Calculated properties

The (001) surface of Pd5Ni4 (space group Immm) (10.8 Å film) was studied in GGA-PBEsol, where its work function equals 5.04 eV.